(010) Pb2HgS2I2 surface (space group C2/m, no. 12), 6.6-Å-thick slab by HSE06 -> surface energy per unit area 0.23 J/m2
AgBS2 (space group C2/c), (001) surface, 11.6 Å film by HSE06 -> surface energy per unit area 0.25 J/m2
(11-20) CrWN2 surface (space group R3m, no. 160), 8.5-Å-thick slab by HSE06 (remark: not the ground state; doubtful: it includes the strain energy of another functional's geometry) -> surface energy per unit area 1.79 J/m2
Ti5WRu4 (space group P4/mmm), (101) surface, 9.0 Å film by HSE06 (remark: doubtful: it includes the strain energy of another functional's geometry) -> surface energy per unit area 3.13 J/m2